Computed values

| compound | symmetry | functional | cohesive energy by AFQMC [eV per atom] | share of the cohesive energy that comes from correlation [%] |
|---|---|---|---|---|
| HgMoO4 | I41/a | AFQMC on cohesion (with the RPA's size correction) | 4.48 | 63.9 |
| defect chalcopyrite MgGa2Se4 | - | AFQMC on cohesion (with the RPA's size correction) | 3.51 | 39 |
| CdSb2O6 | P-31m | AFQMC on cohesion (with the RPA's size correction) | 4.094 | 53 |
| In2AlAsSe3 | Cm | AFQMC on cohesion (with the RPA's size correction) | 3.465 | 43 |